Task: estimate the HSE06 on r²SCAN+rVV10 geometries result for Cd_In-substituted γ-InSe (R3m) at an Cd fraction of 6.25% on the In site, 1.1×10²¹ cm⁻³ (3D bulk layered phase, charge-neutral ordered dopants, site bonded to 3 Se and 1 In, lower half of its layer along z, undoped r2SCAN+rVV10 cell, 3m dopant site, no spin-orbit) (remark: not checked against measurements; another form is close in energy, and other methods may prefer it).
Answer: Ω_cell × rms hole–dopant matrix element M_kk′ for k and k′ 0.37 Å⁻¹ apart at 0.61 eV from the band edge 190 eV Å³